Simulation summary

DFT-PBE predicts that rhombohedral FeMnSSe (R3m) (+2.4% (101̄0) biaxial strain) (remark: doubtful) has a density of states within about 0.2 eV of the Fermi level of 0.462 states/eV per atom and a spin polarisation near the Fermi level of 60.77 %.

DFT-r2SCAN gives trigonal tantalum tungsten molybdenum carbide (TaW₂Mo₂C₅) (P3m1) (P = 3 GPa) a density of states within about 0.2 eV of the Fermi level of 0.260 states/eV per atom.

DFT (LDA) gives orthorhombic NbW₅ intermetallic (Cmmm) a density of states within about 0.2 eV of the Fermi level of 0.396 states/eV per atom.

PW91 predicts that auricupride (AuCu₃) has a density of states within about 0.2 eV of the Fermi level of 0.303 states/eV per atom and a mean Fermi velocity of 8.957 10⁵ m/s.